| Formula | Symmetry | System | Method | Remark | Result |
|---|---|---|---|---|---|
| a-HfO₂ slab with 6.7 surface OH per nm² | - | reaction Hf(NMe2)4 → HfC8H24N4(H)* (in which the surface's O-H bond parts, with what it took from the surface in brackets; Hf(NMe2)4 = tetrakis(dimethylamido)hafnium) at a full inhibitor layer of (dimethylamino)trimethylsilane (bound by SiMe3(NMe2) + H* → SiC3H9* + C2H7N; 2.5 per nm²), 1.19 nm² supercell | r2SCAN+rVV10 | one patch of a glass that a learned potential made | d_TS(N–H), reacting atoms 1.34 Å; d_TS(O–H), reacting atoms 1.20 Å |
| aqueous cleavage of the Si-O bond of Si(OH)-O at a corner of the cage Si4O6, whose other corners bear H (a cluster model of SiO2) by HF2⁻ | - | associative pathway, 3 additional explicit waters, etchant concentration 1 mol/L | r2SCAN-D4/SMD//B3LYP-D4 | this method missed its lab check | G(reactant complex) − G(separated reactants) at 25 °C 5.7 kJ mol⁻¹; ΔG_TS1 relative to the sum of the isolated reactants (Si–F bond making, T = 25 °C) 26.3 kJ mol⁻¹; Gibbs energy of the addition intermediate at 25 °C measured from the isolated reactants 1.2 kJ mol⁻¹; ΔG(isolated reactants → transition state 2) for cleavage of the Si–O bond at 25 °C 12.4 kJ mol⁻¹; relative free energy of the product complex (PC) at 25 °C, with the sum of the isolated reactants set to zero -72.8 kJ mol⁻¹ |
| the aqueous cleavage of the Si-Si bond of Si(SiH3)(OH)2-SiH3 (a cluster model of silicon) by acid hydrolysis with H3O⁺ | - | 3 further explicit waters, etchant at 1 mol/L, an alternative to the lowest path found, associative path | ωB97M-V/SMD//B3LYP-D4 | this method missed its lab check; probably too high, as the hydronium must stay beside the bond | overall free-energy barrier ΔG‡ (25 °C, largest climb from the reactants or any earlier minimum) 146.2 kJ mol⁻¹ |
| hydroxylated α-Al₂O₃(0001) slab carrying 15.3 bridging OH groups per square nanometer of surface | - | surface O atom (bonded to H and 2 Al, and to B of the adsorbate; donating 2 H bonds to O; 0.2 Å above the adsorbate-free surface's top heavy atom) beside intact adsorbed BF3, surface coverage 0.73 nm⁻² | r2SCAN+rVV10 | - | d_O-H 0.99 Å; shortest O–Al bond length 1.93 Å; O-Al bond length (max) 2.26 Å; O–B bond length to the adsorbate 1.54 Å; H-to-acceptor separation in the shortest hydrogen bond donated to oxygen 1.92 Å |
| the gas-phase dissociative electron attachment e⁻ + NiBr(NH2) → NiBr + NH2⁻ | - | - | ωB97M-V//ωB97X-D3(BJ) | not checked against measurements | 0 K thermochemical threshold energy 2.27 eV |
| silicon (100) (clean p(2×2) asymmetric-dimer starting surface, HCl uptake 0.8 nm⁻²) | - | recoil ejection of Cl from the surface, PKA: outermost Cl with 1 Cl–Si bond to the surface, E_PKA = 5.064 eV, direction: outward normal, cell: 1.18 nm², temperature: 0 K, one trajectory | r2SCAN molecular dynamics | - | m(Cl) within the atomic spheres at t = 10.14 fs 0.00 Bohr magnetons; m(Cl) within the atomic spheres at t = 22.36 fs 0.00 Bohr magnetons; m(Cl) within the atomic spheres at t = 35.56 fs 0.00 Bohr magnetons; m(Cl) within the atomic spheres at t = 53.16 fs 0.28 Bohr magnetons; m(Cl) within the atomic spheres at t = 75.16 fs 0.40 Bohr magnetons |
| Mg and Zr co-doped wurtzite GaN (8.33% and 8.33% of cation sites, respectively) | - | 0 GPa, Ga₄₀Mg₄Zr₄N₄₈ quasirandom supercell, single configuration | r2SCAN+rVV10 | this method missed its lab check | high-frequency relative permittivity ε_∞ perpendicular to c 5.60; ε∞ (E ∥ c) 5.77 |
| a Ge dangling bond (backed by three Ge) near the interface of GeO2 on Ge(001) | - | 1.5 Å into the Ge from interface 2, total charge 0, reaction: Ge• + H2 → Ge-H + H | HISS | one path at one site in one model; the released atom ends up bonded, not free; not checked against measurements | energy of the initial state with respect to the neutral dangling bond plus free H₂ 0.30 eV; reaction energy ΔE_r with non-interacting reactants and non-interacting products 1.58 eV |
| Sc in place of Al paired with O in place of N at the 180° domain wall on (10-10) in wurtzite AlN | - | the zigzag inversion boundary IDB*, charge +1, defect at (0.333, 0.667, 0) and (0.667, 0.333, 0) of the non-polar parent's cell, one defect per 93 Å² of wall, wall moving held flat | r2SCAN on r2SCAN+rVV10 geometries | not checked against measurements | ΔE‡ for motion of the undefected domain wall, same area of wall 3.110 eV |
| interstitial Cu in amorphous MgSiO₃ | - | +1 charge state, Fermi level at the middle of the gap, averaged over supercells using the most stable site in each | PBEsol on r2SCAN geometries | not checked against measurements; a learned potential made the glass; the glass settled further in some cells | solution energy referenced to bulk Cu 0.89 eV; formation energy with μ_Cu set to the energy of an isolated Cu atom -3.18 eV |
| F at the Σ11 (113)[1-10] symmetric tilt grain boundary in fcc Ir | - | substituting for Ir 0.6 Å from the boundary plane, one solute atom per 0.86 nm² | r2SCAN | this method missed its lab check | solute binding energy relative to a substitutional site in bulk Ir, negative if bound -1.23 eV |
| amorphous gallium zinc oxide with an atomic Ga:Zn ratio of 1:5 | - | O atom (bonded to 4 Zn; 3.63 Å from the defect) at interstitial H (charge +1; as a hydroxyl; nearest metals Zn at 2.6 Å, Zn at 2.7 Å, Zn at 2.8 Å, Zn at 3.0 Å and Zn at 3.0 Å) | HSE06 on r2SCAN geometries | such values missed their lab check; a learned potential made the glass; includes a lasting rearrangement of the glass | NQCC C_Q for ¹⁷O -2.35 MHz |
| Si in fcc Al (at the Σ3 (112)[1-10] STGB) | - | substitutional at Al site, 2.56 solute atoms/nm² | PBEsol + Landauer transport | the same calculation in r2SCAN missed its lab check on pure metals' clean boundaries; the solute changed the boundary's structure; may not be converged | RA_doped − RA_clean -0.015 fΩ m²; ASR (area-specific resistance) 0.281 fΩ m²; mean electron reflection probability 29.6 %; area-normalised Landauer conductance, G/A 1.053 ×10¹⁵ S/m² |
| amorphous gallium zinc oxide with an atomic Ga:Zn ratio of 2:1 | - | H that isn't a hydroxyl's at interstitial H (charge 0; with a neutral H atom or a hole on O) | HSE06 on r2SCAN geometries | a learned potential made the glass; such forms are almost never the stable ones; some sites aren't minima in HSE06 | site-averaged isotropic hyperfine constant of ¹H (4 sites) 891 MHz; lowest ¹H Fermi contact hyperfine coupling among 4 sites 524 MHz; isotropic part of the ¹H hyperfine tensor (highest value among 4 sites) 1041 MHz; ¹H isotropic HFCC std. dev. (1σ, 4 sites) 246 MHz |
| amorphous Ga-Zn oxide (Ga:Zn = 1:2) | - | O atom (bonded to 1 Ga and 2 Zn; to 1 Ga and 3 Zn without the defect; 2.96 Å from the defect) at an O vacancy holding one H (charge +1; as H on metal; the missing O was bonded to 4 Zn; nearest metals Zn at 1.8 Å, Zn at 2.0 Å, Zn at 2.5 Å, Zn at 3.0 Å and Ga at 3.0 Å) | HSE06 on r2SCAN geometries | such values missed their lab check; a learned potential made the glass | NQCC C_Q for ¹⁷O 4.19 MHz |
| Ta | Im-3m | free-standing 1.33 nm diameter [110] nanowire, 36 atoms per repeat | RPBE on rescaled r2SCAN geometries | not checked against measurements | energy per atom relative to the bulk crystal at 0 K 0.854 eV per atom; excess energy normalized by the nominal surface area at 0 K 2.47 J/m2 |